cubic Na1 O2 Rh1 (space group Fd-3m) (element: Na, temperature: 1200, vacancies: 2) was studied in PET-MAD, by classical dynamics (remark: an upper limit), where its log₁₀ D*(Na) (value or upper bound, 1200 K, 2% Na vacancies, uMLIP MD) equals -7.97 cm²/s and its log10 partial ionic conductivity of sodium at 1200 K with 2% of Na sites unoccupied (MD with a universal ML force field, value or upper bound) equals -3.23 S/cm.